First-principles data

Task: estimate the DFT (PBEsol) result for a (0001) film of Pb (about 15 Å thick).
Answer: computed VBM–CBM gap 0.00 eV

Task: estimate the DFT (PBE) result for a neutral Mo interstitial in SiMoN2 (P3m1, trigonal) (36-atom supercell, elemental reference states).
Answer: defect formation enthalpy ΔHf 5.64 eV

Q: What does PBE+rVV10L give for a W-on-Ta substitution (site 1 of 3) in Zr2Ta5C7 (P-1, triclinic) (1 out of 10) (remark: doubtful: it includes the strain energy of another functional's geometry)?
A: The substitution energy is 1.69 eV.

Q: What does r2SCAN meta-GGA give for an isolated sheet of HfSSe (P3m1, trigonal) (1 layer thick) (remark: doubtful)?
A: The EA is 4.95 eV.

Task: estimate the rigid-ion Morse (force field) result for BaSr2Ti3O9 (P-3m1).
Answer: c44 80.08 GPa, Poisson's ratio (Voigt–Reuss–Hill average) 0.266, polycrystalline longitudinal sound velocity 7.332 km/s, speed of sound (shear waves, polycrystal) 4.142 km/s and elastic-constant Debye temperature TD 593.7 K

Q: What does r2SCAN+D3(BJ) give for a neutral Ge-on-Si antisite (4-fold site) in Si2CGe (P3m1) (36-atom cell, from the pure elements) (remark: doubtful: it includes the strain energy of another functional's geometry)?
A: The defect formation enthalpy ΔHf is 0.56 eV.

Task: estimate the vdW-DF-C09 result for neutral antisite Mo on the Te sublattice in TaMoSe2Te2 (P-6m2, hexagonal) (24-atom supercell, elemental reference states) (remark: doubtful: it includes the strain energy of another functional's geometry).
Answer: defect formation enthalpy ΔHf 2.19 eV

Task: estimate the DFT (PBEsol) result for a Si-on-In substitution (next to 4 Sb) in In2AlAsSb2 (P3m1, trigonal) (12.5% Si substitution).
Answer: a-axis lattice constant 4.388 Å, lattice constant c 10.81 Å, avg. dopant–NN distance (4 neighbors) 2.616 Å and change in average atomic volume -1.503 %

Q: What does vdW-DF-cx give for a neutral K interstitial in KNaTe (Pnma, orthorhombic) (cell size N_atoms = 24)?
A: The computed largest Eg near the Fermi energy is 2.007 eV and the computed electronic gap between occupied and empty levels is 0.000 eV.

Q: What does DFT (PBE) give for the (11-20) facet of ordered Ga0.5Al0.5N (P3m1, trigonal) (t_film = 9.4 Å) (remark: doubtful: the cell isn't fully relaxed)?
A: The ionization potential (IP) is 5.81 eV.

Q: What does DFT (PBE) give for a (100) surface slab of ordered PtGe0.5Si0.5 (~8 Å thick ({110} of the parent tetragonal lattice))?
A: The density of states within about 0.2 eV of the Fermi energy is 0.285 states/eV per atom.

Task: estimate the DFT (PBEsol) result for HfMoN2 (P-6m2, hexagonal).
Answer: c13 227.5 GPa, c33 505.3 GPa, c44 114.8 GPa, Poisson's ratio (Voigt–Reuss–Hill average) 0.318, polycrystalline longitudinal sound velocity 6.421 km/s and speed of sound (shear waves, polycrystal) 3.320 km/s